First-principles data

According to G0W0 with the Bethe-Salpeter equation (from r²SCAN), Zn(SH)Br (P6$_{3}$mc, #186) (remark: estimated for the indirect exciton, with the direct one at 4.62 eV) has a theoretical optical gap by G0W0 and the Bethe-Salpeter equation of 4.46 eV. According to G0W0 with the Bethe-Salpeter equation (from r²SCAN), K$_{2}$Mo$_{3}$O$_{10}$ (C2/c, #15) has a theoretical optical gap by G0W0 and the Bethe-Salpeter equation of 3.65 eV, an energy of the lowest direct exciton by G0W0 and the Bethe-Salpeter equation of 3.66 eV and a theoretical binding energy of the exciton that the optical gap counts of 2.11 eV.